Q: What does r2SCAN give for trigonal AlLa₂Ni₆ (P-3m1)?
A: The nearest neighbours (Ni–Al) is 2.45 Å and the nearest neighbours (La–Ni) is 2.76 Å.

Task: estimate the r2SCAN+rVV10 result for orthorhombic LiRb₂Sb₂Y (Ibam).
Answer: mean electron effective mass 1.40 m_e

Q: What does r2SCAN give for Ca2AgZn3 (Fmmm)?
A: The mean Bader basin volume (Ca) is 14.7 Å³, the mean Bader basin volume (Ag) is 29.4 Å³ and the mean Bader basin volume (Zn) is 24.6 Å³.

Task: estimate the r2SCAN result for Ca8CuIn2 (C2/m).
Answer: width of hyperbolic range 0.00 eV and mean interband ε2 from 800 to 2500 nm 32

Q: What does r2SCAN give for tetragonal Au₂GaInSr (P4/nmm)?
A: The field gradient Vzz (Sr) is 0.62 ×10²¹ V/m², the field gradient's asymmetry (Sr) is 0.00, the quadrupole coupling size (Sr) is 4.57 MHz, the highest NQR line (Sr) is 0.762 MHz, the field gradient Vzz (In) is -0.27 ×10²¹ V/m² and the field gradient's asymmetry (In) is 0.00.

Task: estimate the r2SCAN result for rhombohedral Bi₂Li₄Sr (R-3m).
Answer: hole mass (in the ab plane) 0.28 m_e and hole mass (along c) 1.3 m_e

Q: What does r2SCAN give for LiSrPu2N4 (Cmcm)?
A: The net magnetic moment is 0.0 μB/atom.

Q: What does r2SCAN give for tetragonal AuRhTa₂ (P4/mmm)?
A: The resistivity times mean free path along worst axis is 11.3 ×10⁻¹⁶ Ω m².